DFT (r2SCAN) predicts that a (0001)-oriented surface of cesium bismuth telluride (Cs4Bi5Te10) [#166] has a surface energy of 0.1 J/m2. DFT (r2SCAN) gives a (01-12)-oriented surface of tantalum tungsten boride (TaWB6) [#160] a surface energy of 3.1 J/m2.